DFT results

Within PET-OMAD-S (machine-learned potential), a neutral N interstitial in L12 ScAl3 (Pm-3m) (32-atom cell, Sc-rich) is found to have a defect formation energy of -0.99 eV.

Within r2SCAN, PtNiAl$_2$ (1 1 0) (No. 47) (10.6 Å film) (remark: doubtful: it includes the strain energy of another functional's geometry) is found to have a surface energy of 1.43 J/m².